Q: What does harmonic transition-state theory on RPBE//rev-vdW-DF2 give for cleavage of hydrogen from surface-bound CHNH₂, with CNH₂ and H both staying adsorbed, on C54-TiSi₂(111) terminated by silicon?
A: The 200 °C forward rate constant, log10(k/s⁻¹) is 6.5, the 300 °C forward rate constant, log10(k/s⁻¹) is 7.8, the 400 °C forward rate constant, log10(k/s⁻¹) is 8.7 and the base-10 logarithm of the per-site reverse rate constant in s⁻¹ at 300 °C and unit coverages is 10.4.

Task: estimate the harmonic transition-state theory on rev-vdW-DF2 result for CCHCHCHCCH₂CH₂CO* dissociation to CCHCHCHCCHCH₂CO* + H* at the (211) surface of rhodium (remark: this method missed its lab check on barriers).
Answer: 200 °C forward rate constant, log10(k/s⁻¹) 9.3, 300 °C forward rate constant, log10(k/s⁻¹) 9.9, 400 °C forward rate constant, log10(k/s⁻¹) 10.3 and base-10 logarithm of the per-site reverse rate constant in s⁻¹ at 300 °C and unit coverages 5.6